{"formula": "Ti5Ta", "sg": "Cmmm", "xc": "r²SCAN", "remark": "doubtful: it includes the strain energy of another functional's geometry", "ΔHf [eV atom⁻¹]": 0.1}